Calculated properties

[M06-SX] In6P3AsSb2 (P3m1): calculated bandgap = 0.00 eV
[DD-RSH-CAM] cristobalite-type germania (P41212): calculated smallest valence-to-conduction band gap at the same k-point = 7.845 eV [measured: GeO2 (rutile, P42/mnm): band gap 4.68 eV]
[r2SCAN meta-GGA] Mn4Ni5 (I4/mmm), (001) biaxial strain, ε = -3% (remark: not the ground state; doubtful): total energy per atom referenced to zero strain = 15.54 meV per atom, average in-plane normal stress (+ tensile, − compressive) = -7.301 GPa
[HSE12] HfBi (P213): polycrystalline Poisson's ratio ν (Hill average) = 0.281, speed of sound (longitudinal, polycrystalline) = 3.646 km s⁻¹, transverse acoustic velocity v_T in polycrystalline form = 2.014 km s⁻¹, Debye temperature (elastic) = 232.7 K
[r2SCAN meta-GGA] Mg3Y3RhAgCu (P-6): heat of formation = -0.42 eV/atom
[r²SCAN-L] Na5AuCl4 (C2/m) (remark: doubtful): m_h* (harmonic average over directions) = 1.061 m₀
[DFT (PBEsol)] ordered ScTe0.5S0.5 (P4/mmm): DOS within ~0.2 eV of E_F = 0.640 states/eV per atom, average v_F = 5.764 10⁵ m/s, Voigt–Reuss–Hill shear modulus = 37.68 GPa, aggregate Young's modulus Y (VRH) = 98.25 GPa, elastic constant C11 = 135.0 GPa, elastic constant C12 = 92.78 GPa
[HSE06 hybrid DFT] Ag2AlFeCl6I2 (P1), spins antiparallel between neighbouring (010) planes: total magnetic moment per atom = 0.00 μB/atom
[r²SCAN+rVV10] Sn2SiSSe5 (P3m1): m_h* (harmonic average over directions) = 0.560 m₀, Voigt–Reuss–Hill shear modulus = 20.48 GPa, aggregate Young's modulus Y (VRH) = 51.31 GPa, elastic constant C11 = 120.5 GPa, elastic constant C12 = 39.49 GPa
[LAK] ScBiS (P4/nmm): average volume per atom = 24.7 Å3/atom
[OFR2] Ni5Au2Sb (I4/mmm), on the lattice of Ni5Mn2Sb: DOS within ~0.2 eV of E_F = 0.749 states/eV per atom
[r2SCAN meta-GGA] In5SnSb2AsTe (P1): average volume per atom = 34.3 Å3/atom